Calculations on SrCu3Ru4O12 in Im-3 (double counting: fixed, kelvin: 600) with r2SCAN+DMFT at 600 K with a fixed double counting, paramagnetic yield a DMFT gap in the paramagnetic phase of 0.0 eV, a largest screened local moment along one axis from paramagnetic DMFT of 0.75 Bohr magnetons and a maximum root-mean-square z component of the instantaneous local moment in DMFT of 1.66 Bohr magnetons.